DFT results

Crystal & Symmetry & System & Functional & Result \\
\hline
Si5Sn & P3m1 & point defect As_Si (site 5 of 10), site fraction 1/30 & PBEsol & N(E) within ~0.4 eV of E_F 0.162 states/eV per atom \\
AsCaMg2Sb & P3m1 & - & r2SCAN & unit-cell edge length a 4.506 Å; c lattice constant 7.348 Å \\
C2SZr3 & P63/mmc & point defect Si_C, site fraction 1/16 & r2SCAN & N(E) within ~0.4 eV of E_F 0.218 states/eV per atom \\
Cd6SeTe5 & P1 & point defect Vac_Te^0 (site 4 of 5), 24-atom simulation cell, with respect to the elemental phases & MACE-MPA-0 (machine-learned potential) & defect formation energy 2.40 eV \\